Computed values

PET-OMat-S+D3(BJ) (machine-learned potential) predicts that ordered In0.5Ga0.5P (Pmn21, #31) has a formation energy of -0.28 eV/atom. GGA-PBE predicts that ZrTi2N3 (P-3m1, #164) (remark: doubtful: it includes the strain energy of another functional's geometry) has a formation energy of -1.70 eV/atom. PBE+D3(BJ) predicts that a sheet of PbZnSe2 (R3m) (1 layer) has a formation energy of -0.29 eV/atom. r²SCAN gives ordered CdS0.8Se0.2 (Imm2, #44) a formation energy of -0.78 eV/atom.